DFT results

Compound & Space group & Case & Functional & Remark & Result \\
\hline
lead cadmium selenide (Pb$_3$CdSe$_4$) & Amm2, no. 38 & external pressure of 2 GPa & rev-vdW-DF2 & - & strong-absorption edge at α = 10 × 10⁴ cm⁻¹ 1.372 eV; R(589 nm) 51.42 %; refractive index at 589 nm 4.882; refractive index at 193 nm 1.010; k at 193 nm 1.778 \\
C18H8N4Se2 & C2/m & - & rVV10 & - & atomic volume 11 A^3/atom \\
Mg2HfPb & P4/mmm & - & LDA & - & electronic density of states near the Fermi level (within about 0.2 eV) 0.468 states/eV per atom; average v$_F$ 5.873 10⁵ m/s \\
titanium chromium aluminum carbide (TiCr$_2$AlC$_2$) & P6$_3$/mmc, no. 194 & - & AM05 & - & total magnetic moment per atom 0.3 Bohr magnetons per atom \\
Ta$_2$MnPd$_9$ intermetallic & I4/mmm, no. 139 & +2.4% [100] uniaxial strain, lateral dimensions fixed & r2SCAN+rVV10 & not the ground state & electronic density of states near the Fermi level (within about 0.4 eV) 0.506 states/eV per atom; spin polarization ratio near the Fermi energy 6.82 %; max. atomic spin moment m$_s$ 4.451 μ_B \\
LuYTl$_6$ intermetallic & P4/mmm, no. 123 & - & PBEsol & - & atomic volume 25 A^3/atom \\
W$_3$Pb intermetallic & Pm-3n, no. 223 & +0.5% isotropic strain within the (111) plane & r2SCAN & - & a 5.183 Å; volumetric mass density 18.10 g/cm³; ⟨d$_{NN}$⟩ 2.667 Å; shortest Pb–X distance (X in the first shell) 2.893 Å; distance from Pb to its farthest first-shell neighbor 2.901 Å; strain along the (111) plane normal -0.593 % \\
lanthanum lutetium oxide (LaLuO$_3$) & Imma, no. 74 & - & r2SCAN & - & CBM effective mass 0.98 m₀ \\
CaSbO$_3$ & C2/m, no. 12 & - & LDA & - & atomic volume 13 A^3/atom \\
WAs & Cmcm & - & r2SCAN+SOC & - & electronic density of states near the Fermi level (within about 0.4 eV) 0.517 states/eV per atom \\
SnC$_2$N$_2$Se$_2$ & P-1, no. 2 & - & MACE-MPA-0 (machine-learned potential) & doubtful: it includes the strain energy of another functional's geometry & formation enthalpy 0.2 eV atom⁻¹ \\
CrMg$_3$ intermetallic & I4/mmm, no. 139 & - & HISS & - & total magnetic moment per atom 1.1 Bohr magnetons per atom \\